diffusion of the pair of substitutional Ru and a vacancy on Al sites along the Σ5 (310)[001] symmetric tilt grain boundary in CsCl-type RhAl | PBEsol (remark: not checked against measurements; a path might leave an antisite behind; not relaxed in its magnetic state; a lower path may exist) | lowest-direction migration energy relative to bulk -2.74 eV | migration barrier in the easiest direction minus the bulk's, plus the segregation energy -4.11 eV
diffusion of the pair of substitutional P and a vacancy on Ti sites along the (113) twin boundary in C54 TiSi2, with a the shortest axis and c the longest | PBEsol (remark: not checked against measurements; a path might leave an antisite behind; may depend on the cell's width; the defect's lowest form includes an antisite, and might come apart; a lower path may exist) | lowest-direction migration energy relative to bulk 1.56 eV | migration barrier in the easiest direction minus the bulk's, plus the segregation energy -2.78 eV
diffusion of the pair of substitutional Ti and a vacancy on Al sites along the Σ3 (112)[1-10] symmetric tilt grain boundary in L12 Al3Sc | RPBE (remark: not checked against measurements; not relaxed in its magnetic state) | lowest-direction migration energy relative to bulk 1.02 eV | migration barrier in the easiest direction minus the bulk's, plus the segregation energy -0.20 eV